## ordered HgSe0.5Te0.5 (P-4m2, tetragonal)
DFT (LDA) results
calculated E_gap (HOMO-LUMO): 0.000 eV

## PtPdAuBi intermetallic (F-43m, cubic), Mg_Bi, on 1 of 8 sublattice sites
r2SCAN+SOC results
ΔE_sub: -1.68 eV

## Mn2Fe5Co (P-6m2), (11-20) surface, 3.7 Å film
MEAM (force field) results
γ_surf: 2.15 J/m²

## MoMn2Ga (P4/mmm), (110) surface, 4.2 Å film
DFT (PBEsol) results
remark: doubtful
net spin moment: 0.78 Bohr magnetons per atom

## ZnAl3 intermetallic (P4/mmm, tetragonal), (110) surface plane, 10.0-Å-thick slab
PET-OMat-S (machine-learned potential) results
γ_surf: 0.86 J/m²

## EuCo2Si2 (europium cobalt silicide) (I4/mmm, tetragonal)
v2-sregTM results
DOS within ~0.4 eV of E_F: 1.345 states/eV per atom
spin polarization ratio near the Fermi energy: 63.44 %
maximum atom-resolved spin moment: 6.330 μ_B

## Ag7Cu2 intermetallic (C2/m, monoclinic)
MS0 results
remark: doubtful: it includes the strain energy of another functional's geometry
ΔH_f: 0.05 eV atom⁻¹

## Pt7Cu intermetallic (Fm-3m, cubic), Fe_Cu, on 1 of 4 sublattice sites
DFT (PBEsol) results
remark: doubtful
DOS within ~0.4 eV of E_F: 1.126 states/eV per atom
cell spin magnetic moment: 5.311 μ_B

## FeIrGa intermetallic (P-62m, hexagonal), (10-10) surface plane, 10.3-Å-thick slab
optPBE-vdW results
WF: 5.03 eV

## NpNi2Ge2 (neptunium nickel germanide) (I4/mmm, tetragonal), (100) surface plane, 8.0-Å-thick slab
DFT (r2SCAN) results
remark: not the ground state
WF: 4.10 eV

## GaAl5N3As3 (P1, triclinic)
DFT (PBEsol) results
DOS within ~0.4 eV of E_F: 0.177 states/eV per atom

## ordered Rb1.5KLi0.5Bi (R-3m, rhombohedral)
TPSS results
calculated band-gap energy: 0.27 eV

## CoAu3Cu2Sn6 intermetallic (C2/m, monoclinic), (100) surface plane, 6.5-Å-thick slab
hybrid DFT (HSE06) results
WF: 4.63 eV

## ZrFeSb (zirconium iron antimonide) (P63mc, hexagonal), (11-20) surface plane, 8.6-Å-thick slab
DFT (PBEsol) results
remark: doubtful
maximum atom-resolved spin moment: 2.168 μ_B

## Mg4PtCu (I422), neutral Cu vacancy, 48-atom cell
DFT (PBEsol) results
DOS within ~0.4 eV of E_F: 0.390 states/eV per atom

## WTi2IrO8 (tungsten titanium iridium oxide) (Cmm2, orthorhombic), neutral V_O (site 3 of 4), 24-atom simulation cell, with respect to the elemental phases
optB88-vdW results
remark: doubtful: it includes the strain energy of another functional's geometry
energy of formation: 4.57 eV